DFT results

Calculations on the (311) Y$_2$ZnO$_4$ surface (C2/m, no. 12) (top layer 2 Y, then ZnO$_4$) with r2SCAN meta-GGA yield an energy of occupied surface states above the valence band maximum of 0.11 eV and an isotropic surface stress f (tensile positive) of 0.5 N/m.